Computed values

We ran DFT (PBEsol) on ScInN2 (space group R-3m) (+1.5% biaxial strain in the (0001) plane, other dimensions held) (remark: without LO-TO splitting) and found that its maximum zone-center phonon frequency (no LO-TO splitting) is 556 cm⁻¹.